DFT results

Bi$_{2}$Cs$_{4}$O$_{5}$ (space group C2/m, monoclinic), (021) surface plane by r²SCAN+rVV10 (remark: perhaps lowered by a distortion) => specific surface energy 0.28 J/m2